DFT results

Within AMSET without the carriers' screening of phonons (r²SCAN's bands fitted to HSE06's, with spin-orbit coupling), Cu4Pt3O8 (R-3m) (temperature: 600, bands: hse06, carriers: holes, doping: 19) is found to have a Seebeck coefficient with 10¹⁹ holes per cm³ at 600 K by AMSET of 526 μV/K, a peak power factor with holes at 600 K by AMSET of 5.9 μW/(cm K²), a peak power factor with holes at 600 K by AMSET along the best axis of 7.0 μW/(cm K²), a ratio of the best axis's peak power factor with holes at 600 K by AMSET to the worst axis's at that doping of 1.9 and a peak figure of merit with holes at 600 K for an assumed lattice of 0.28.
LiZr2Rh2CuPbSn (R3m) (temperature: 600, bands: hse06, carriers: holes, doping: 19) was studied in AMSET without the carriers' screening of phonons (r²SCAN's bands fitted to HSE06's, with spin-orbit coupling), where its Seebeck coefficient with 10¹⁹ holes per cm³ at 600 K by AMSET equals 537 μV/K, its peak power factor with holes at 600 K by AMSET equals 81.4 μW/(cm K²), its peak power factor with holes at 600 K by AMSET along the best axis equals 91.2 μW/(cm K²), its ratio of the best axis's peak power factor with holes at 600 K by AMSET to the worst axis's at that doping equals 1.2 and its peak figure of merit with holes at 600 K for an assumed lattice equals 2.07.
Within AMSET without the carriers' screening of phonons (r²SCAN's bands fitted to HSE06's, with spin-orbit coupling), CuGaTeSe (Cc, monoclinic) (temperature: 600, bands: hse06, carriers: holes, doping: 19) is found to have a Seebeck coefficient with 10¹⁹ holes per cm³ at 600 K by AMSET of 373 μV/K, a peak power factor with holes at 600 K by AMSET of 25.8 μW/(cm K²), a peak power factor with holes at 600 K by AMSET along the best axis of 26.9 μW/(cm K²), a ratio of the best axis's peak power factor with holes at 600 K by AMSET to the worst axis's at that doping of 1.1 and a peak figure of merit with holes at 600 K for an assumed lattice of 0.82.
Within AMSET without the carriers' screening of phonons (r²SCAN's bands fitted to HSE06's, with spin-orbit coupling), PbSn2GeTe4 (Cm, monoclinic) is found to have a Seebeck coefficient with 10¹⁹ holes per cm³ at 600 K by AMSET of 309 μV/K, a rate at which polar phonons scatter holes in the pure crystal at 600 K of 60.0 per ps, a share of polar phonons in the pure crystal's scattering of holes at 600 K of 74 % and a conductivity with 10¹⁹ holes per cm³ at 600 K by AMSET of 169 S/cm.
Within AMSET without the carriers' screening of phonons (r²SCAN's bands fitted to HSE06's, with spin-orbit coupling), Cu2CdTiTe4 (P-42m, tetragonal) (temperature: 600, bands: hse06, carriers: holes, doping: 19) is found to have a Seebeck coefficient with 10¹⁹ holes per cm³ at 600 K by AMSET of 384 μV/K.
Within AMSET without the carriers' screening of phonons (r²SCAN's bands fitted to HSE06's, with spin-orbit coupling), Sr2MgBi2 (Cmc21) (temperature: 600, bands: hse06, carriers: holes, doping: 19) is found to have a Seebeck coefficient with 10¹⁹ holes per cm³ at 600 K by AMSET of 317 μV/K, a peak power factor with holes at 600 K by AMSET of 8.7 μW/(cm K²), a peak power factor with holes at 600 K by AMSET along the best axis of 10.2 μW/(cm K²), a ratio of the best axis's peak power factor with holes at 600 K by AMSET to the worst axis's at that doping of 1.3 and a peak figure of merit with holes at 600 K for an assumed lattice of 0.38.
CsSnAs (P6_3mc, hexagonal) (temperature: 600, bands: hse06, carriers: holes, doping: 19) was studied in AMSET without the carriers' screening of phonons (r²SCAN's bands fitted to HSE06's, with spin-orbit coupling), where its Seebeck coefficient with 10¹⁹ holes per cm³ at 600 K by AMSET equals 293 μV/K.
Within AMSET without the carriers' screening of phonons (r²SCAN's bands fitted to HSE06's, with spin-orbit coupling), Li2CuSb (F-43m, cubic) (temperature: 600, bands: hse06, carriers: holes, doping: 19) is found to have a Seebeck coefficient with 10¹⁹ holes per cm³ at 600 K by AMSET of 286 μV/K, a peak power factor with holes at 600 K by AMSET of 37.0 μW/(cm K²), a peak power factor with holes at 600 K by AMSET along the best axis of 37.0 μW/(cm K²), a ratio of the best axis's peak power factor with holes at 600 K by AMSET to the worst axis's at that doping of 1.0 and a peak figure of merit with holes at 600 K for an assumed lattice of 0.88.
Within AMSET without the carriers' screening of phonons (r²SCAN's bands fitted to HSE06's, with spin-orbit coupling), CsCuO2 (Cmcm, orthorhombic) (temperature: 600, bands: hse06, carriers: holes, doping: 19) is found to have a Seebeck coefficient with 10¹⁹ holes per cm³ at 600 K by AMSET of 582 μV/K, a peak power factor with holes at 600 K by AMSET of 2.0 μW/(cm K²), a peak power factor with holes at 600 K by AMSET along the best axis of 5.1 μW/(cm K²), a ratio of the best axis's peak power factor with holes at 600 K by AMSET to the worst axis's at that doping of 12.3 and a peak figure of merit with holes at 600 K for an assumed lattice of 0.11.
Zn2AuGaTe4 (I-42m, tetragonal) (temperature: 600, bands: hse06, carriers: holes, doping: 19) was studied in AMSET without the carriers' screening of phonons (r²SCAN's bands fitted to HSE06's, with spin-orbit coupling), where its Seebeck coefficient with 10¹⁹ holes per cm³ at 600 K by AMSET equals 353 μV/K, its peak power factor with holes at 600 K by AMSET equals 19.0 μW/(cm K²), its peak power factor with holes at 600 K by AMSET along the best axis equals 19.6 μW/(cm K²), its ratio of the best axis's peak power factor with holes at 600 K by AMSET to the worst axis's at that doping equals 1.1 and its peak figure of merit with holes at 600 K for an assumed lattice equals 0.71.
Sr6Sn2NH (Fm-3m, cubic) (temperature: 600, bands: hse06, carriers: holes, doping: 19) was studied in AMSET without the carriers' screening of phonons (r²SCAN's bands fitted to HSE06's, with spin-orbit coupling), where its Seebeck coefficient with 10¹⁹ holes per cm³ at 600 K by AMSET equals 292 μV/K, its peak power factor with holes at 600 K by AMSET equals 14.8 μW/(cm K²), its peak power factor with holes at 600 K by AMSET along the best axis equals 14.8 μW/(cm K²), its ratio of the best axis's peak power factor with holes at 600 K by AMSET to the worst axis's at that doping equals 1.0 and its peak figure of merit with holes at 600 K for an assumed lattice equals 0.56.
Bi2Ta3Te5 (I-43m, cubic) (temperature: 600, bands: hse06, carriers: holes, doping: 19) was studied in AMSET without the carriers' screening of phonons (r²SCAN's bands fitted to HSE06's, with spin-orbit coupling), where its Seebeck coefficient with 10¹⁹ holes per cm³ at 600 K by AMSET equals 460 μV/K, its peak power factor with holes at 600 K by AMSET equals 106.3 μW/(cm K²), its peak power factor with holes at 600 K by AMSET along the best axis equals 106.3 μW/(cm K²), its ratio of the best axis's peak power factor with holes at 600 K by AMSET to the worst axis's at that doping equals 1.0 and its peak figure of merit with holes at 600 K for an assumed lattice equals 2.62.
Within AMSET without the carriers' screening of phonons (r²SCAN's bands fitted to HSE06's, with spin-orbit coupling), YBiTe3 (R-3m, rhombohedral) (temperature: 600, bands: hse06, carriers: holes, doping: 19) is found to have a Seebeck coefficient with 10¹⁹ holes per cm³ at 600 K by AMSET of 106 μV/K, a peak power factor with holes at 600 K by AMSET of 5.5 μW/(cm K²), a peak power factor with holes at 600 K by AMSET along the best axis of 8.1 μW/(cm K²), a ratio of the best axis's peak power factor with holes at 600 K by AMSET to the worst axis's at that doping of 19.6 and a peak figure of merit with holes at 600 K for an assumed lattice of 0.27.
Sr3LuBi3 (P2_13, cubic) (temperature: 600, bands: hse06, carriers: holes, doping: 19) was studied in AMSET without the carriers' screening of phonons (r²SCAN's bands fitted to HSE06's, with spin-orbit coupling), where its Seebeck coefficient with 10¹⁹ holes per cm³ at 600 K by AMSET equals 229 μV/K, its peak power factor with holes at 600 K by AMSET equals 8.4 μW/(cm K²), its peak power factor with holes at 600 K by AMSET along the best axis equals 8.4 μW/(cm K²), its ratio of the best axis's peak power factor with holes at 600 K by AMSET to the worst axis's at that doping equals 1.0 and its peak figure of merit with holes at 600 K for an assumed lattice equals 0.38.
stannite Ag2ZnSiSe4 (I-42m) (temperature: 600, bands: hse06, carriers: holes, doping: 19) was studied in AMSET without the carriers' screening of phonons (r²SCAN's bands fitted to HSE06's, with spin-orbit coupling), where its Seebeck coefficient with 10¹⁹ holes per cm³ at 600 K by AMSET equals 479 μV/K, its peak power factor with holes at 600 K by AMSET equals 10.4 μW/(cm K²), its peak power factor with holes at 600 K by AMSET along the best axis equals 12.1 μW/(cm K²), its ratio of the best axis's peak power factor with holes at 600 K by AMSET to the worst axis's at that doping equals 1.7 and its peak figure of merit with holes at 600 K for an assumed lattice equals 0.49.